Computed values

Formula & Case & Method & Remark & Reactive adsorption energy from the gas (negative if exothermic) [eV] \\
\hline
HBr adsorbed on GaN(10-10), with one OH on each top Ga and one H on each top N & coverage 1.01 per nm², reacted: split into Br (unbound) and H (on O), 1 Br-H bond opened & r2SCAN+rVV10 & not checked against measurements; other products may be lower & -1.10 \\